Calculated properties

When a Zn atom (with a share of the trapped electrons; neighbours O at 1.92, 1.93 and 2.03 Å; nearest metal In at 2.65 Å; 4.23 Å from the defect) at interstitial H (charge -1; as a hydroxyl; nearest metals Ga at 2.5 Å, Zn at 2.6 Å, Zn at 2.7 Å, In at 2.7 Å and Zn at 2.8 Å) in non-crystalline InGaZnO₄ formed by cooling at 270 kelvin per picosecond is calculated with r²SCAN (remark: not checked against measurements; a learned potential made the glass; it may ionize in a larger cell; metals trap two of the electrons, and in HSE06 such forms are almost never as stable as charge +1; includes a lasting rearrangement of the glass; without the cell's charged background, about 0.2 eV higher per unit of positive charge; with the core hole its sign may differ), the initial-state Zn 1s core-level binding energy shift relative to the Zn average in the defect-free film is 0.07 eV and the initial-state ΔBE(Zn 1s) vs. the same atom without the defect is 0.11 eV.